We ran r2SCAN+D3(BJ) on ordered Hf0.5Zr0.5Ge0.5Si1.5N4 (space group #6) (remark: doubtful: it includes the strain energy of another functional's geometry) and found that its energy of mixing from HfGe2Si3N8 and HfZr2Si3N8 in the Pm structure is 13.05 meV/atom.